Calculated properties

Compound & Symmetry & Theory & λ$_{dip}$ (reflectance) [nm] & Reflectance at the local minimum of the reflection spectrum [%] \\
\hline
SrMg5In7 & Imm2 & r2SCAN meta-GGA & 670 & 74 \\